compound & system & method & remark & adsorption energy relative to that on the clean surface (positive = destabilized) [eV] \\
\hline
H* on Ru(0001) with 12.6 pre-adsorbed Si* per nm² & lateral cell area: 1.59 nm² & RPBE//rev-vdW-DF2 & the same calculation in rev-vdW-DF2 missed its lab check on clean surfaces; an adsorbed state may be short-lived; the layer has a lower arrangement that the search missed; the search may have missed a lower arrangement of the layer; the clean surface's cell may differ in width & 0.03 \\
atomic O on the (211) facet of Rh precovered with 1.7 MeCp ligands per square nanometre & lateral cell area: 1.78 nm² & r2SCAN+rVV10//rev-vdW-DF2 & the same calculation in rev-vdW-DF2 missed its lab check on clean surfaces; the layer has a lower arrangement that the search missed; the slab's lower magnetic state isn't used; the clean surface's cell may differ in width & -0.05 \\
CHOH adsorbed on Ir(211) precovered with 1.6 hfac per nm² & 1.82 nm² cell, hfac: hexafluoroacetylacetonate & rev-vdW-DF2 & this method missed its lab check on clean surfaces; the clean surface's cell may differ in width & -0.07 \\